Relaxed structures from a DFT study of interstitial He at the Frank partial of interstitial type in Si (Fd-3m)

They can include metastable forms and reference structures, such as a clean host or a free molecule. Learned potentials proposed many of the starting structures, and made any amorphous part.

The defect in the dipole's cell (HeSi624), relaxed in r2SCAN:
625
Lattice="20.0514 -20.3168 -0.0005 20.2121 20.3168 -0.0013 0 0 15.3992" pbc="T T T"
Si 25.358 -12.389 0.02
Si 18.646 -9.76 0.018
Si 14.112 -9.17 0.004
Si 20.895 -9.011 0.039
Si 14.13 -6.777 0.042
Si 25.552 6.791 0.041
Si 18.794 9.021 0.039
Si 25.573 9.182 0.002
Si 21.042 9.771 0.018
Si 14.335 12.402 0.019
Si 25.372 -10.046 0.058
Si 27.656 -9.514 0.102
Si 27.653 -7.132 0.118
Si 20.917 -6.66 0.079
Si 29.917 -6.548 0.131
Si 23.196 -5.972 0.1
Si 16.364 -5.902 0.067
Si 23.236 -3.597 0.139
Si 16.377 -3.521 0.117
Si 11.797 -2.815 0.12
Si 18.655 -2.74 0.128
Si 21.025 2.75 0.128
Si 27.848 2.836 0.088
Si 23.301 3.533 0.117
Si 16.445 3.605 0.14
Si 23.319 5.913 0.066
Si 16.489 5.981 0.1
Si 9.775 6.565 0.131
Si 18.767 6.67 0.079
Si 12.038 7.147 0.119
Si 12.035 9.53 0.102
Si 14.319 10.059 0.058
Si 29.936 -4.151 0.176
Si 25.52 -2.889 0.166
Si 18.704 -0.367 0.192
Si 20.978 0.377 0.192
Si 14.16 2.895 0.167
Si 9.757 4.167 0.176
Si 25.496 -0.471 0.273
Si 14.171 0.473 0.279
Si 11.912 -0.296 0.424
Si 27.747 0.293 0.403
Si 8.305 -1.341 1.473
Si 31.495 1.351 1.468
Si 6.018 -1.137 1.597
Si 33.758 1.129 1.591
Si 19.758 -19.148 1.748
Si 35.867 -1.958 1.734
Si 33.761 -1.131 1.65
Si 5.959 1.125 1.655
Si 3.851 1.957 1.738
Si 37.824 1.979 1.729
Si 22.096 18.349 1.731
Si 19.95 19.158 1.747
Si 17.566 -15.996 1.835
Si 6.387 -4.77 1.84
Si 8.504 -3.637 1.84
Si 31.21 3.646 1.842
Si 33.315 4.785 1.838
Si 22.133 16.007 1.834
Si 24.121 -16.06 1.868
Si 19.76 -15.203 1.853
Si 13.082 -13.208 1.867
Si 26.442 -13.249 1.944
Si 19.755 -12.872 1.897
Si 15.265 -12.233 1.887
Si 21.989 -12.143 1.919
Si 15.271 -9.876 1.925
Si 10.805 -9.58 1.891
Si 17.499 -9.02 1.946
Si 10.853 -7.2 1.888
Si 33.335 -4.73 1.895
Si 35.633 -4.254 1.867
Si 6.364 4.742 1.897
Si 28.833 7.206 1.887
Si 22.189 9.032 1.946
Si 28.882 9.586 1.89
Si 24.418 9.889 1.925
Si 17.705 12.154 1.918
Si 24.429 12.246 1.887
Si 19.939 12.884 1.896
Si 26.612 13.221 1.866
Si 13.251 13.261 1.943
Si 19.939 15.214 1.852
Si 28.738 -10.435 2.031
Si 22.009 -9.808 1.961
Si 24.284 -9.18 1.985
Si 30.999 -7.486 2.04
Si 24.305 -6.817 2.021
Si 17.515 -6.658 1.988
Si 26.585 -6.197 2.047
Si 12.974 -6.035 1.97
Si 19.777 -5.883 2.007
Si 12.964 -3.598 2.035
Si 19.808 -3.519 2.049
Si 15.223 -2.738 2.05
Si 19.875 3.53 2.049
Si 26.707 3.616 2.037
Si 19.908 5.894 2.007
Si 26.706 6.049 1.97
Si 13.104 6.211 2.047
Si 22.17 6.67 1.988
Si 15.383 6.829 2.021
Si 8.693 7.502 2.041
Si 15.406 9.193 1.985
Si 17.681 9.819 1.961
Si 10.953 10.451 2.031
Si 26.618 -3.79 2.083
Si 28.898 -3.145 2.138
Si 22.095 -2.787 2.068
Si 22.118 -0.41 2.125
Si 17.565 0.421 2.124
He 29.129 1.96 2.106
Si 17.588 2.798 2.068
Si 24.453 2.751 2.051
Si 10.79 3.158 2.135
Si 13.067 3.803 2.083
Si 15.299 -0.342 2.177
Si 24.383 0.353 2.178
Si 28.809 -0.71 2.423
Si 10.877 0.72 2.423
Si 8.83 -0.071 3.335
Si 30.887 0.074 3.311
Si 5.042 -1.928 3.544
Si 32.551 -1.588 3.57
Si 2.888 -1.159 3.646
Si 36.831 1.168 3.649
Si 7.159 1.596 3.575
Si 34.681 1.939 3.551
Si 20.768 -18.343 3.678
Si 36.855 -1.145 3.66
Si 2.853 1.154 3.662
Si 18.94 18.353 3.678
Si 20.836 -16.001 3.774
Si 23.051 -15.261 3.796
Si 16.471 -15.229 3.766
Si 16.431 -12.908 3.808
Si 23.079 -12.947 3.841
Si 18.644 -12.1 3.826
Si 11.952 -10.237 3.817
Si 9.705 -6.545 3.803
Si 5.184 -4.218 3.756
Si 9.727 -4.154 3.788
Si 32.25 -3.872 3.816
Si 7.446 3.882 3.819
Si 29.962 4.169 3.796
Si 34.516 4.228 3.754
Si 29.984 6.556 3.802
Si 32.12 7.716 3.795
Si 27.736 10.245 3.816
Si 21.049 12.111 3.825
Si 27.782 12.61 3.795
Si 23.262 12.92 3.807
Si 16.615 12.957 3.841
Si 23.228 15.241 3.765
Si 16.649 15.269 3.797
Si 18.864 16.011 3.773
Si 25.358 -12.389 3.87
Si 25.372 -10.046 3.908
Si 18.647 -9.759 3.868
Si 14.113 -9.168 3.853
Si 20.895 -9.01 3.889
Si 14.13 -6.776 3.892
Si 20.919 -6.659 3.929
Si 23.197 -5.97 3.949
Si 16.364 -5.901 3.917
Si 23.319 5.913 3.918
Si 16.489 5.981 3.95
Si 18.768 6.67 3.929
Si 25.552 6.79 3.893
Si 18.794 9.021 3.889
Si 25.574 9.181 3.854
Si 21.042 9.771 3.868
Si 14.319 10.059 3.908
Si 14.335 12.402 3.87
Si 27.656 -9.514 3.952
Si 27.653 -7.132 3.968
Si 29.917 -6.549 3.981
Si 29.936 -4.152 4.026
Si 23.239 -3.594 3.99
Si 16.378 -3.521 3.967
Si 25.524 -2.884 4.018
Si 11.797 -2.815 3.969
Si 18.655 -2.739 3.978
Si 18.704 -0.367 4.042
Si 20.978 0.378 4.042
Si 21.025 2.75 3.98
Si 14.16 2.895 4.017
Si 27.85 2.864 4.016
Si 23.301 3.533 3.97
Si 16.445 3.605 3.99
Si 9.757 4.168 4.026
Si 9.775 6.565 3.981
Si 12.038 7.147 3.969
Si 12.035 9.53 3.952
Si 25.516 -0.462 4.13
Si 14.171 0.473 4.129
Si 11.912 -0.296 4.274
Si 27.77 0.319 4.28
Si 8.305 -1.341 5.322
Si 31.396 1.348 5.307
Si 6.018 -1.137 5.447
Si 33.683 1.146 5.442
Si 33.745 -1.115 5.503
Si 5.959 1.125 5.505
Si 19.761 -19.148 5.601
Si 35.854 -1.946 5.585
Si 3.85 1.957 5.588
Si 37.829 1.979 5.584
Si 22.096 18.349 5.581
Si 19.95 19.158 5.598
Si 24.121 -16.06 5.718
Si 17.566 -15.996 5.685
Si 19.76 -15.203 5.703
Si 13.079 -13.213 5.717
Si 19.755 -12.872 5.747
Si 15.262 -12.235 5.737
Si 10.805 -9.579 5.742
Si 10.853 -7.199 5.738
Si 6.387 -4.77 5.69
Si 33.332 -4.729 5.745
Si 35.628 -4.246 5.716
Si 8.504 -3.637 5.689
Si 31.191 3.644 5.69
Si 6.364 4.742 5.747
Si 33.309 4.778 5.689
Si 28.835 7.209 5.739
Si 28.883 9.588 5.741
Si 24.428 12.247 5.737
Si 19.939 12.884 5.746
Si 26.612 13.221 5.716
Si 19.939 15.215 5.703
Si 22.133 16.007 5.684
Si 26.442 -13.249 5.794
Si 21.989 -12.143 5.769
Si 15.27 -9.877 5.775
Si 22.009 -9.808 5.811
Si 24.284 -9.179 5.835
Si 17.498 -9.02 5.796
Si 17.515 -6.658 5.838
Si 12.974 -6.035 5.821
Si 26.705 6.06 5.828
Si 22.169 6.671 5.838
Si 22.189 9.032 5.796
Si 15.406 9.193 5.835
Si 17.681 9.819 5.811
Si 24.417 9.89 5.775
Si 17.705 12.154 5.769
Si 13.251 13.262 5.794
Si 28.738 -10.435 5.88
Si 30.999 -7.486 5.89
Si 24.305 -6.816 5.871
Si 26.585 -6.196 5.897
Si 19.777 -5.882 5.857
Si 26.622 -3.789 5.932
Si 12.964 -3.598 5.885
Si 19.808 -3.519 5.899
Si 22.096 -2.787 5.918
Si 15.223 -2.738 5.899
Si 17.587 2.798 5.918
Si 24.448 2.751 5.907
Si 19.873 3.53 5.9
Si 26.695 3.629 5.919
Si 13.067 3.803 5.932
Si 19.908 5.894 5.857
Si 13.104 6.211 5.897
Si 15.383 6.829 5.871
Si 8.693 7.502 5.891
Si 10.953 10.45 5.881
Si 28.9 -3.142 5.985
Si 22.119 -0.41 5.975
Si 15.299 -0.342 6.027
Si 17.564 0.421 5.974
Si 24.385 0.354 6.027
Si 10.79 3.158 5.985
Si 28.813 -0.703 6.273
Si 10.878 0.72 6.273
Si 8.83 -0.071 7.184
Si 30.868 0.083 7.174
Si 5.042 -1.928 7.394
Si 32.54 -1.584 7.42
Si 7.16 1.596 7.424
Si 34.659 1.938 7.39
Si 20.77 -18.342 7.53
Si 2.888 -1.159 7.496
Si 36.851 -1.144 7.51
Si 2.854 1.154 7.513
Si 36.815 1.169 7.493
Si 18.937 18.354 7.527
Si 20.836 -16 7.624
Si 23.052 -15.261 7.646
Si 16.469 -15.23 7.616
Si 5.184 -4.217 7.606
Si 9.727 -4.154 7.638
Si 29.966 4.161 7.639
Si 34.513 4.227 7.604
Si 32.12 7.714 7.645
Si 27.783 12.611 7.645
Si 23.228 15.242 7.615
Si 16.646 15.273 7.645
Si 18.862 16.012 7.623
Si 16.43 -12.909 7.658
Si 23.079 -12.947 7.691
Si 25.358 -12.389 7.72
Si 18.643 -12.1 7.676
Si 11.952 -10.238 7.667
Si 18.647 -9.759 7.718
Si 14.113 -9.169 7.703
Si 20.895 -9.009 7.739
Si 14.13 -6.776 7.742
Si 9.705 -6.545 7.653
Si 32.248 -3.869 7.666
Si 7.446 3.882 7.668
Si 29.984 6.552 7.653
Si 25.55 6.796 7.748
Si 18.793 9.021 7.739
Si 25.572 9.185 7.705
Si 21.041 9.772 7.718
Si 27.736 10.247 7.667
Si 21.049 12.112 7.675
Si 14.335 12.403 7.719
Si 23.261 12.921 7.657
Si 16.614 12.96 7.69
Si 25.372 -10.046 7.758
Si 27.656 -9.515 7.802
Si 27.652 -7.132 7.818
Si 20.919 -6.658 7.778
Si 29.916 -6.55 7.83
Si 23.198 -5.969 7.799
Si 16.365 -5.901 7.767
Si 23.241 -3.592 7.839
Si 16.378 -3.521 7.817
Si 11.797 -2.814 7.819
Si 18.655 -2.739 7.828
Si 21.023 2.75 7.83
Si 27.889 2.829 7.828
Si 23.297 3.533 7.823
Si 16.444 3.605 7.839
Si 23.318 5.914 7.768
Si 16.488 5.981 7.799
Si 9.775 6.565 7.831
Si 18.767 6.671 7.779
Si 12.038 7.147 7.818
Si 12.035 9.53 7.802
Si 14.319 10.06 7.758
Si 29.935 -4.152 7.875
Si 25.527 -2.882 7.866
Si 18.704 -0.367 7.891
Si 20.979 0.378 7.892
Si 14.159 2.895 7.867
Si 9.757 4.168 7.876
Si 25.515 -0.46 7.979
Si 14.17 0.473 7.979
Si 11.912 -0.296 8.124
Si 27.776 0.309 8.124
Si 8.306 -1.341 9.172
Si 31.394 1.35 9.166
Si 6.019 -1.136 9.297
Si 33.682 1.147 9.293
Si 19.755 -19.147 9.447
Si 35.85 -1.945 9.435
Si 33.74 -1.114 9.351
Si 5.962 1.125 9.355
Si 3.854 1.957 9.437
Si 37.82 1.979 9.428
Si 22.095 18.349 9.43
Si 19.949 19.159 9.447
Si 17.565 -15.996 9.534
Si 6.387 -4.77 9.54
Si 8.505 -3.637 9.539
Si 31.188 3.645 9.54
Si 33.308 4.778 9.538
Si 22.133 16.008 9.534
Si 24.122 -16.06 9.568
Si 19.759 -15.203 9.553
Si 13.079 -13.213 9.567
Si 26.442 -13.249 9.644
Si 19.755 -12.872 9.597
Si 15.262 -12.235 9.587
Si 21.989 -12.143 9.619
Si 15.27 -9.878 9.625
Si 10.806 -9.58 9.591
Si 17.498 -9.02 9.646
Si 10.853 -7.2 9.587
Si 33.331 -4.728 9.595
Si 35.627 -4.245 9.566
Si 6.365 4.742 9.597
Si 28.835 7.208 9.587
Si 22.188 9.033 9.646
Si 28.883 9.587 9.59
Si 24.416 9.893 9.626
Si 17.704 12.156 9.618
Si 24.428 12.249 9.587
Si 19.938 12.884 9.596
Si 26.613 13.221 9.566
Si 13.25 13.263 9.643
Si 19.938 15.215 9.552
Si 28.738 -10.435 9.73
Si 22.009 -9.808 9.66
Si 24.284 -9.179 9.685
Si 30.999 -7.487 9.74
Si 24.306 -6.816 9.721
Si 17.515 -6.658 9.688
Si 26.586 -6.196 9.746
Si 12.974 -6.035 9.67
Si 19.777 -5.882 9.707
Si 12.964 -3.598 9.734
Si 19.809 -3.519 9.749
Si 15.223 -2.738 9.749
Si 19.87 3.53 9.749
Si 26.72 3.611 9.738
Si 19.907 5.894 9.707
Si 26.711 6.049 9.671
Si 13.104 6.211 9.747
Si 22.168 6.671 9.688
Si 15.383 6.83 9.721
Si 8.693 7.502 9.741
Si 15.406 9.193 9.685
Si 17.681 9.821 9.66
Si 10.953 10.45 9.73
Si 26.622 -3.788 9.782
Si 28.901 -3.143 9.835
Si 22.096 -2.787 9.767
Si 22.119 -0.41 9.824
Si 17.563 0.421 9.823
Si 17.585 2.798 9.767
Si 24.459 2.75 9.75
Si 10.79 3.158 9.835
Si 13.067 3.803 9.782
Si 15.299 -0.342 9.876
Si 24.386 0.354 9.876
Si 28.815 -0.703 10.123
Si 10.878 0.72 10.123
Si 8.83 -0.071 11.035
Si 30.869 0.081 11.03
Si 5.043 -1.928 11.243
Si 34.661 1.938 11.239
Si 32.541 -1.584 11.272
Si 2.889 -1.159 11.345
Si 36.816 1.17 11.342
Si 7.16 1.596 11.275
Si 20.771 -18.342 11.373
Si 36.851 -1.143 11.358
Si 2.856 1.155 11.36
Si 18.937 18.354 11.376
Si 20.836 -16 11.472
Si 23.052 -15.261 11.495
Si 16.468 -15.23 11.465
Si 16.43 -12.909 11.508
Si 23.08 -12.947 11.54
Si 18.643 -12.1 11.525
Si 11.952 -10.238 11.517
Si 9.705 -6.545 11.503
Si 5.184 -4.218 11.455
Si 9.727 -4.154 11.487
Si 32.249 -3.87 11.517
Si 7.446 3.882 11.519
Si 29.965 4.161 11.489
Si 34.512 4.227 11.454
Si 29.984 6.552 11.502
Si 32.12 7.714 11.495
Si 27.737 10.245 11.517
Si 21.049 12.112 11.525
Si 27.783 12.61 11.495
Si 23.261 12.921 11.508
Si 16.614 12.96 11.54
Si 23.228 15.242 11.465
Si 16.646 15.273 11.495
Si 18.862 16.012 11.472
Si 25.358 -12.389 11.569
Si 25.372 -10.046 11.608
Si 18.647 -9.76 11.567
Si 14.113 -9.169 11.553
Si 20.895 -9.009 11.588
Si 14.13 -6.777 11.592
Si 20.919 -6.659 11.628
Si 23.198 -5.969 11.649
Si 16.364 -5.902 11.616
Si 23.318 5.914 11.616
Si 16.488 5.981 11.649
Si 18.767 6.671 11.628
Si 25.551 6.793 11.589
Si 18.793 9.021 11.588
Si 25.573 9.183 11.551
Si 21.041 9.772 11.568
Si 14.319 10.06 11.608
Si 14.335 12.403 11.569
Si 27.656 -9.515 11.652
Si 27.652 -7.132 11.668
Si 29.916 -6.55 11.68
Si 29.936 -4.153 11.724
Si 23.241 -3.593 11.689
Si 16.377 -3.521 11.667
Si 25.527 -2.882 11.716
Si 11.797 -2.815 11.669
Si 18.655 -2.74 11.677
Si 18.702 -0.367 11.74
Si 20.976 0.377 11.74
Si 21.023 2.75 11.676
Si 27.889 2.828 11.669
Si 14.159 2.895 11.717
Si 23.298 3.533 11.664
Si 16.444 3.605 11.69
Si 9.757 4.168 11.726
Si 9.775 6.565 11.681
Si 12.038 7.147 11.668
Si 12.035 9.53 11.652
Si 25.517 -0.46 11.828
Si 14.171 0.473 11.829
Si 11.912 -0.296 11.974
Si 27.779 0.309 11.974
Si 8.305 -1.341 13.022
Si 31.398 1.35 13.019
Si 6.018 -1.137 13.146
Si 33.686 1.146 13.142
Si 33.745 -1.116 13.201
Si 5.959 1.125 13.205
Si 19.764 -19.148 13.293
Si 35.854 -1.946 13.284
Si 3.851 1.957 13.287
Si 37.833 1.98 13.271
Si 22.097 18.349 13.279
Si 19.951 19.158 13.295
Si 24.121 -16.06 13.418
Si 17.567 -15.996 13.383
Si 19.76 -15.203 13.402
Si 13.078 -13.214 13.417
Si 19.755 -12.872 13.446
Si 15.261 -12.235 13.437
Si 10.805 -9.58 13.441
Si 10.853 -7.2 13.437
Si 6.387 -4.77 13.39
Si 33.332 -4.728 13.445
Si 35.628 -4.246 13.417
Si 8.504 -3.638 13.389
Si 31.187 3.644 13.392
Si 6.364 4.742 13.447
Si 33.307 4.777 13.388
Si 28.836 7.205 13.439
Si 28.883 9.585 13.441
Si 24.428 12.247 13.436
Si 19.939 12.884 13.446
Si 26.612 13.221 13.415
Si 19.939 15.215 13.401
Si 22.133 16.008 13.384
Si 26.442 -13.249 13.494
Si 21.989 -12.143 13.468
Si 15.27 -9.878 13.475
Si 22.009 -9.808 13.51
Si 24.284 -9.179 13.535
Si 17.498 -9.021 13.496
Si 17.514 -6.659 13.537
Si 12.974 -6.036 13.52
Si 26.706 6.055 13.516
Si 22.169 6.671 13.537
Si 22.189 9.032 13.495
Si 15.406 9.193 13.534
Si 17.681 9.819 13.51
Si 24.417 9.89 13.474
Si 17.705 12.154 13.467
Si 13.251 13.263 13.493
Si 28.738 -10.435 13.58
Si 30.999 -7.486 13.59
Si 24.305 -6.816 13.57
Si 26.586 -6.196 13.596
Si 19.776 -5.883 13.556
Si 26.624 -3.788 13.631
Si 12.964 -3.598 13.584
Si 19.807 -3.519 13.598
Si 22.095 -2.788 13.616
Si 15.223 -2.738 13.599
Si 17.587 2.798 13.617
Si 24.449 2.75 13.594
Si 19.874 3.53 13.598
Si 26.7 3.622 13.565
Si 13.067 3.803 13.632
Si 19.908 5.894 13.556
Si 13.104 6.211 13.597
Si 15.383 6.829 13.571
Si 8.693 7.502 13.591
Si 10.953 10.451 13.58
Si 28.904 -3.143 13.683
Si 22.115 -0.411 13.671
Si 15.299 -0.342 13.726
Si 17.564 0.421 13.673
Si 24.378 0.353 13.721
Si 10.79 3.158 13.685
Si 28.824 -0.704 13.974
Si 10.877 0.719 13.973
Si 8.829 -0.071 14.885
Si 30.879 0.088 14.889
Si 5.042 -1.928 15.094
Si 32.547 -1.584 15.122
Si 7.159 1.596 15.125
Si 34.685 1.941 15.077
Si 20.769 -18.343 15.226
Si 2.888 -1.159 15.195
Si 36.856 -1.145 15.207
Si 2.853 1.154 15.211
Si 36.834 1.169 15.184
Si 18.941 18.353 15.224
Si 20.836 -16 15.322
Si 23.052 -15.261 15.345
Si 16.471 -15.23 15.314
Si 5.184 -4.217 15.305
Si 9.727 -4.154 15.337
Si 29.957 4.148 15.342
Si 34.515 4.227 15.302
Si 32.117 7.711 15.345
Si 27.782 12.61 15.345
Si 23.228 15.241 15.314
Si 16.649 15.269 15.343
Si 18.864 16.011 15.322
Si 16.431 -12.909 15.357
Si 23.079 -12.947 15.39
Si 18.643 -12.1 15.375
Si 11.951 -10.24 15.367
Si 9.705 -6.545 15.352
Si 32.25 -3.869 15.368
Si 7.446 3.882 15.368
Si 29.981 6.542 15.355
Si 27.736 10.246 15.366
Si 21.049 12.112 15.374
Si 23.262 12.92 15.357
Si 16.615 12.957 15.389
